[PBE] monoclinic Mg2Cd3SeTe4 (Cm), (0 1 0) slab, t_film = 6.9 Å: surface energy = 0.28 J/m2